Simulation summary

r2SCAN ΔSCF on r2SCAN+rVV10 geometries gives a surface Cu atom (bonded to 8 Cu, and to C of the adsorbate; 0.1 Å above the adsorbate-free surface's top heavy atom; one of 4 alike) beside intact adsorbed Mo(CO)6 on clean Cu(100) surface (coverage 0.99 per nm²) (remark: its lab check passed, but had no case like this; at best metastable, as a reacted form is lower) a Cu 2p3/2 core-level binding energy (CLBE, Fermi-level reference, aligned to one measured peak) of 933.11 eV, a XPS chemical shift of Cu 2p3/2 from the substrate component of 0.30 eV, an initial-state part of BE(Cu 2p3/2) − BE(substrate Cu 2p3/2) of 0.35 eV and a final-state contribution to the Cu 2p3/2 core-level shift relative to the substrate peak of -0.05 eV.